r2SCAN meta-GGA predicts that ordered CuIn0.5Ga0.5Se2 (I-4) has an occupation n_3d per Cu atom of 9.8, a mean energy of the filled copper 3d states measured from the valence band edge of -1.80 eV, an occupation n_5s per In atom of 1.1, a mean energy of the filled indium 5s states measured from the valence band edge of -6.66 eV, an occupation n_5p per In atom of 1.5 and an occupation n_4s per Ga atom of 1.1.

r2SCAN meta-GGA gives Y3Co4Ni2 (P-6m2) an occupation n_4d per Y atom of 2.2, a centre of gravity of the occupied Y 4d states with respect to the Fermi energy of -2.45 eV, an occupation n_3d per Co atom of 7.8, a centre of gravity of the occupied Co 3d states with respect to the Fermi energy of -2.45 eV, an occupation n_3d per Ni atom of 8.8 and a centre of gravity of the occupied Ni 3d states with respect to the Fermi energy of -2.39 eV.